DFT results

## alpha-quartz SiO2 (P3221), P on O's site, charge +1, spin 1, about C1 symmetry, nucleus: O with 2 Si at 1.60 to 1.63 Å, 3.02 Å from the atom with the most spin
HSE06 hybrid DFT results
remark: the ground state is unsure
¹⁷O A_iso: -10.9 MHz
anisotropic ¹⁷O hyperfine coupling constant b (A∥ = a + 2b): -2.84 MHz
oxygen-17 quadrupole coupling constant (QCC): -4.89 MHz
asymmetry of the EFG tensor: 0.23
net unpaired spin inside the atomic Voronoi polyhedron: 0.039 electrons
s-orbital spin population in the atom's PAW sphere: 0.003 electrons